AuCl3Cs2K2 [P4/mmm, tetragonal] by HSE06 => highest zone-centre vibration of the computed cell 123.8 cm⁻¹, energy of mixing from K4AuCl3 and Cs4AuCl3 in the Pm-3m structure 27.35 meV/atom